DFT results

formula  symmetry  theory  remark  result
YAgSn2S4  P2/m  PBEsol  doubtful  hole mass (harmonic mean over directions) 0.253 m_e
K2CaSn2S4  C2/m  WC  -  hole mass (harmonic mean over directions) 0.734 m_e
Al5P2As2Sb  Imm2  r2SCAN  doubtful  hole mass (harmonic mean over directions) 0.405 m_e
CaCdC4N4S4  C2  AK13  doubtful  hole mass (harmonic mean over directions) 5.433 m_e
HfGe5N8  I-4  r2SCAN+D3(BJ)  -  hole mass (harmonic mean over directions) 1.128 m_e; highest zone-centre vibration of the computed cell 884.1 cm⁻¹
CdHgZnTe3  Imm2  r2SCAN  -  hole mass (harmonic mean over directions) 0.143 m_e
Zr5Sn3O16  P1  LDA  -  hole mass (harmonic mean over directions) 2.712 m_e
K2TlGaSe6  Cm  r2SCAN  -  hole mass (harmonic mean over directions) 0.408 m_e; highest zone-centre vibration of the computed cell 214.6 cm⁻¹
Ga2AlAsSe2S  Cm  MS2  -  hole mass (harmonic mean over directions) 0.613 m_e; energy of mixing from Ga2AlAsSe3 and Ga2AlAsS3 in the Cm structure -9.198 meV/atom
InGaAl2Sb4  P-4m2  TASK  -  hole mass (harmonic mean over directions) 0.166 m_e
MgWO4  Cmcm  PBEsol  -  hole mass (harmonic mean over directions) 1.429 m_e; shear modulus (Hill average) 40.81 GPa; Young's modulus (Hill average) 99.77 GPa; Poisson's ratio (Hill average) 0.222; longitudinal speed of sound in a polycrystal 4.487 km/s
MgYNO  P4/mmm  PBEsol  doubtful  hole mass (harmonic mean over directions) 0.302 m_e
Na2AgTlBr2Cl4  P1  LDA  doubtful  hole mass (harmonic mean over directions) 1.760 m_e
B3Al2As4Sb  R3m  AM05  doubtful: the gap is so narrow that the bands may be inverted  hole mass (harmonic mean over directions) 0.283 m_e
BaSrBiBr  R-3m  PBEsol  -  hole mass (harmonic mean over directions) 2.187 m_e; shear modulus (Hill average) 10.57 GPa; Young's modulus (Hill average) 27.99 GPa; elastic constant C11 40.85 GPa; elastic constant C12 23.65 GPa; elastic constant C13 20.15 GPa
Al3NP2  P3m1  TPSS  -  hole mass (harmonic mean over directions) 0.373 m_e
BaSrTeBr2  P2/m  TASK  -  hole mass (harmonic mean over directions) 1.132 m_e
InGa2Al2As5  Cm  r2SCAN  -  hole mass (harmonic mean over directions) 0.194 m_e
KAgAcScSe4  P2/m  HSE06  -  hole mass (harmonic mean over directions) 0.427 m_e
Cd2Al2Se5  P-3m1  TM  doubtful  hole mass (harmonic mean over directions) 0.702 m_e
Ag2RhO2F  P-3m1  r2SCAN  doubtful  hole mass (harmonic mean over directions) 0.769 m_e
BeAg2SnTe4  I-4  HSE06  -  hole mass (harmonic mean over directions) 0.287 m_e
Mg3Al2Se6  R3  optPBE-vdW  -  hole mass (harmonic mean over directions) 1.486 m_e
SrY2Te4  P2/m  PBEsol  -  hole mass (harmonic mean over directions) 0.300 m_e; shear modulus (Hill average) 20.57 GPa; Young's modulus (Hill average) 51.04 GPa; Poisson's ratio (Hill average) 0.241; longitudinal speed of sound in a polycrystal 3.403 km/s; transverse speed of sound in a polycrystal 1.989 km/s